{"formula": "the reaction MoH2Cp2(g) + 4 H2(g) → Mo(s) + 5 C2H4(g)", "xc": "r2SCAN+rVV10//rev-vdW-DF2", "remark": "this method missed its lab check, putting depositions too far uphill", "electronic reaction energy ΔE_r [eV]": -0.09, "Δ_rG at 200 °C, p_i = 1 bar for every gas [eV]": -0.30, "Δ_rG at 300 °C, p_i = 1 bar for every gas [eV]": -0.48, "Δ_rG at 400 °C, p_i = 1 bar for every gas [eV]": -0.63}
{"formula": "the reaction 13/3 Al(C2H5)3(g) + TiBr4(g) → Al3Ti(s) + 4/3 AlBr3(g) + 13 C2H4(g) + 13/2 H2(g)", "xc": "optB88-vdW//rev-vdW-DF2", "remark": "this method missed its lab check, putting depositions too far uphill", "electronic reaction energy ΔE_r [eV]": 11.11, "Δ_rG at 200 °C, p_i = 1 bar for every gas [eV]": -0.11, "Δ_rG at 300 °C, p_i = 1 bar for every gas [eV]": -2.07, "Δ_rG at 400 °C, p_i = 1 bar for every gas [eV]": -4.00}
{"formula": "the reaction Ru(cod)(CO)3(g) + 2 CH3CH(CH3)OH(g) → Ru(s) + 2 CH3C(CH2)OH(g) + 4 C2H4(g) + 3 CO(g)", "case": "cod: 1,5-cyclooctadiene", "xc": "r2SCAN+rVV10//rev-vdW-DF2", "remark": "this method missed its lab check, putting depositions too far uphill", "electronic reaction energy ΔE_r [eV]": 6.72, "Δ_rG at 200 °C, p_i = 1 bar for every gas [eV]": 1.45, "Δ_rG at 300 °C, p_i = 1 bar for every gas [eV]": 0.46, "Δ_rG at 400 °C, p_i = 1 bar for every gas [eV]": -0.51}
{"formula": "reaction Rh(EtCp)(CO)2(g) + 7 O2(g) → Rh(s) + 7 CO2(g) + 2 CO(g) + 9/2 H2(g)", "xc": "rev-vdW-DF2", "remark": "this method missed its lab check, putting depositions too far uphill", "electronic reaction energy ΔE_r [eV]": -25.81, "Δ_rG at 200 °C, p_i = 1 bar for every gas [eV]": -29.62, "Δ_rG at 300 °C, p_i = 1 bar for every gas [eV]": -30.26, "Δ_rG at 400 °C, p_i = 1 bar for every gas [eV]": -30.92}
{"formula": "reaction ScCp2Cl(g) + 2 [AlI3]2(g) + 7 H2(g) → Al3Sc(s) + AlCl(g) + 2 CpH(g) + 12 HI(g)", "xc": "rev-vdW-DF2", "remark": "this method missed its lab check, putting depositions too far uphill", "electronic reaction energy ΔE_r [eV]": 15.70, "Δ_rG at 200 °C, p_i = 1 bar for every gas [eV]": 11.58, "Δ_rG at 300 °C, p_i = 1 bar for every gas [eV]": 10.80, "Δ_rG at 400 °C, p_i = 1 bar for every gas [eV]": 10.05}
{"formula": "reaction Ir(MeCp)(chd)(g) + 9/4 (CH3)3CNH2(g) → Ir(s) + 75/8 C2H4(g) + 9/4 HCN(g)", "case": "chd: 1,3-cyclohexadiene", "xc": "rev-vdW-DF2", "remark": "this method missed its lab check, putting depositions too far uphill", "electronic reaction energy ΔE_r [eV]": 9.87, "Δ_rG at 200 °C, p_i = 1 bar for every gas [eV]": 2.27, "Δ_rG at 300 °C, p_i = 1 bar for every gas [eV]": 0.87, "Δ_rG at 400 °C, p_i = 1 bar for every gas [eV]": -0.52}
{"formula": "reaction 1/2 [RuF5]2(g) + 9/2 SiH3Cl(g) → RuSi(s) + 5/4 SiF4(g) + 9/4 SiCl2(g) + 27/4 H2(g)", "xc": "RPBE//rev-vdW-DF2", "remark": "this method missed its lab check, putting depositions too far uphill", "electronic reaction energy ΔE_r [eV]": -7.66, "Δ_rG at 200 °C, p_i = 1 bar for every gas [eV]": -10.87, "Δ_rG at 300 °C, p_i = 1 bar for every gas [eV]": -11.47, "Δ_rG at 400 °C, p_i = 1 bar for every gas [eV]": -12.08}
{"formula": "reaction N2H4(g) → 2 H2(g) + N2(g)", "xc": "optB88-vdW//rev-vdW-DF2", "remark": "not checked against measurements", "electronic reaction energy ΔE_r [eV]": -0.34, "Δ_rG at 200 °C, p_i = 1 bar for every gas [eV]": -2.00, "Δ_rG at 300 °C, p_i = 1 bar for every gas [eV]": -2.25, "Δ_rG at 400 °C, p_i = 1 bar for every gas [eV]": -2.51}
{"formula": "reaction Ir(EtCp)(cod)(g) + 1/2 Si2Cl6(g) + 4 H2(g) → IrSi(s) + cyclo[C(CHCH3)CHCHCHCH](g) + 2 C2H4(g) + C2H2(g) + 2 CH4(g) + 3 HCl(g)", "case": "cod: 1,5-cyclooctadiene", "xc": "r2SCAN+rVV10//rev-vdW-DF2", "remark": "this method missed its lab check, putting depositions too far uphill", "electronic reaction energy ΔE_r [eV]": 3.05, "Δ_rG at 200 °C, p_i = 1 bar for every gas [eV]": -0.26, "Δ_rG at 300 °C, p_i = 1 bar for every gas [eV]": -0.95, "Δ_rG at 400 °C, p_i = 1 bar for every gas [eV]": -1.63}
{"formula": "the reaction IrCp(CO)2(g) + AlI3(g) + 1/2 H2(g) → IrAl(s) + CpH(g) + 2 CO(g) + 3/2 I2(g)", "xc": "r2SCAN+rVV10//rev-vdW-DF2", "remark": "this method missed its lab check, putting depositions too far uphill", "electronic reaction energy ΔE_r [eV]": 2.23, "Δ_rG at 200 °C, p_i = 1 bar for every gas [eV]": 0.92, "Δ_rG at 300 °C, p_i = 1 bar for every gas [eV]": 0.66, "Δ_rG at 400 °C, p_i = 1 bar for every gas [eV]": 0.41}
{"formula": "reaction TiBr4(g) + 4 SiH4(g) → TiSi2(s) + 2 SiBr2(g) + 8 H2(g)", "xc": "RPBE//rev-vdW-DF2", "remark": "this method missed its lab check, putting depositions too far uphill", "electronic reaction energy ΔE_r [eV]": 2.92, "Δ_rG at 200 °C, p_i = 1 bar for every gas [eV]": -0.16, "Δ_rG at 300 °C, p_i = 1 bar for every gas [eV]": -0.73, "Δ_rG at 400 °C, p_i = 1 bar for every gas [eV]": -1.32}
{"formula": "reaction 5 Mo(N(CH3)2)4(g) + 3 SiH4(g) → Mo5Si3(s) + 16 HN(CH3)2(g) + 4 CH3NCH2(g)", "xc": "r2SCAN+rVV10//rev-vdW-DF2", "remark": "this method missed its lab check, putting depositions too far uphill", "electronic reaction energy ΔE_r [eV]": -7.26, "Δ_rG at 200 °C, p_i = 1 bar for every gas [eV]": -15.43, "Δ_rG at 300 °C, p_i = 1 bar for every gas [eV]": -17.26, "Δ_rG at 400 °C, p_i = 1 bar for every gas [eV]": -19.06}
{"formula": "reaction Ni(PF3)4(g) + SiCl4(g) + 2 H2(g) → NiSi(s) + 4 PF3(g) + 4 HCl(g)", "xc": "r2SCAN+rVV10//rev-vdW-DF2", "remark": "this method missed its lab check, putting depositions too far uphill", "electronic reaction energy ΔE_r [eV]": 4.82, "Δ_rG at 200 °C, p_i = 1 bar for every gas [eV]": 1.52, "Δ_rG at 300 °C, p_i = 1 bar for every gas [eV]": 0.89, "Δ_rG at 400 °C, p_i = 1 bar for every gas [eV]": 0.27}
{"formula": "reaction 39 NiSi(s) + Ni(iPr-dad)2(g) → 20 Ni2Si(s) + Si3N4(s) + 16 SiC(s) + 16 H2(g)", "case": "iPr-dad: 1,4-diisopropyl-1,4-diazabutadiene", "xc": "r2SCAN+rVV10//rev-vdW-DF2", "remark": "this method missed its lab check, putting depositions too far uphill", "electronic reaction energy ΔE_r [eV]": -9.27, "Δ_rG at 200 °C, p_i = 1 bar for every gas [eV]": -20.49, "Δ_rG at 300 °C, p_i = 1 bar for every gas [eV]": -22.14, "Δ_rG at 400 °C, p_i = 1 bar for every gas [eV]": -23.76}
{"formula": "reaction Mo((CH3)3CN)2(N(CH3)2)2(g) + 2/3 Si3H8(g) → MoSi2(s) + (CH3)3CNH2(g) + CH3C(CH2)CH3(g) + 2 CH3NCH2(g) + 19/6 H2(g) + 1/2 N2(g)", "xc": "RPBE//rev-vdW-DF2", "remark": "this method missed its lab check, putting depositions too far uphill", "electronic reaction energy ΔE_r [eV]": -0.07, "Δ_rG at 200 °C, p_i = 1 bar for every gas [eV]": -4.27, "Δ_rG at 300 °C, p_i = 1 bar for every gas [eV]": -5.04, "Δ_rG at 400 °C, p_i = 1 bar for every gas [eV]": -5.82}
{"formula": "reaction Ru(acac)2(CO)2(g) + 4 Al(CH3)2Cl(g) + H2(g) → RuAl2(s) + 2 Al(CH3)Cl2(g) + 2 CH3CCC(CH3)O(g) + 2 CO(g) + 6 CH3(g) + 2 H2O(g)", "case": "acac: acetylacetonate", "xc": "optB88-vdW//rev-vdW-DF2", "remark": "this method missed its lab check, putting depositions too far uphill", "electronic reaction energy ΔE_r [eV]": 15.25, "Δ_rG at 200 °C, p_i = 1 bar for every gas [eV]": 8.68, "Δ_rG at 300 °C, p_i = 1 bar for every gas [eV]": 7.46, "Δ_rG at 400 °C, p_i = 1 bar for every gas [eV]": 6.25}